Calculated properties

compound, symmetry, method, remark, result
Y2IrSi2, "C2/m, no. 12", DFT-r2SCAN, -, d(log moment)/d(log volume) 0.23; hydrostatic bulk modulus 115 GPa
K2(H2O2)(C2O4), "C2/c, no. 15", DFT-r2SCAN, -, E_above_hull 317 meV/atom; E_coh 4.53 eV per atom; volumetric mass density 2.24 g/cc
Co4ZnSi3, "R3, no. 146", DFT-r2SCAN, "metallic, and in good metals electrons carry most of the heat", Pugh ratio (K/G) 1.73; longitudinal sound velocity 7.17 km/s; sound velocity v_T (shear mode) 4.09 km/s; Debye-averaged speed of sound 4.55 km/s; Debye temperature T_D 609 K; κ_min 1.7 W/m-K
Sc2SbSe, "Pnma, no. 62", DFT-r2SCAN, -, bulk elastic modulus 76 GPa
2H-LiTaSe2, -, DFT-HSE06, -, calculated E_gap 1.03 eV
PrNi9In2, "P4/mbm, no. 127", DFT-r2SCAN, 4f levels left out, calculated E_gap 0.00 eV
RhGa12Al6, P-1, DFT-r2SCAN, -, product of resistivity and electron mean free path along the least favourable axis 21.2 ×10⁻¹⁶ Ω m²
BaLaI4, C2/c, r2SCAN+rVV10, -, ε_2 at 3 eV excluding the intraband (Drude) term 0.24; ε_2 at 5 eV excluding the intraband (Drude) term 5.6
U3Pt4, "R-3, no. 148", DFT-r2SCAN, -, "unsigned on-site spin magnetic moment (U, w/ SOC) 1.98 μ_B; total spin magnetic moment with spin-orbit coupling 6.97 μB per formula unit"
CaIr4Si3, "P4/mmm, no. 123", DFT-r2SCAN, -, EFG V_zz (Ca) -2.86 ×10²¹ V/m²; (V_xx − V_yy)/V_zz at the Ca site 0.00; absolute value of the nuclear quadrupole coupling constant of calcium 2.82 MHz; maximum calcium nuclear quadrupole resonance (NQR) frequency 0.604 MHz
Gd3ONSe2, "C2/m, no. 12", DFT-HSE06, -, calculated direct gap E_g^dir 2.77 eV
Pb2(PO4)I, "P21/c, no. 14", DFT-r2SCAN, -, calculated slope of the minimum direct gap vs. ln(V/V_0) -2.61 eV; hydrostatic bulk modulus 26.0 GPa
Li2AlBS4, "I-4, no. 82", r2SCAN shifted to the HSE06 gap, -, direct-transition absorption onset at α = 1 × 10⁴ cm⁻¹ 4.76 eV; calculated offset of the absorption onset above the band gap 0.69 eV; direct-transition absorption onset at α = 10 × 10⁴ cm⁻¹ 5.36 eV; 589 nm absorption coefficient due to k-conserving transitions 0.00 per μm; η_max of an ideal 0.5 μm thick solar cell (direct transitions only) 0.0 %
LaAgGa, Pmma, DFT-r2SCAN, -, product of resistivity and electron mean free path along the least favourable axis 32.4 ×10⁻¹⁶ Ω m²
PdGa2, "Fm-3m, no. 225", DFT-r2SCAN, -, real part of the relative permittivity at 633 nm -14; Im(ε) at 633 nm 7.5
YCu4Ag, "F-43m, no. 216", DFT-r2SCAN, -, C_abs/V of a small sphere in water (400–700 nm) 21 μm²/μm³; C_abs/V of a small sphere in water (700–1350 nm) 7.4 μm²/μm³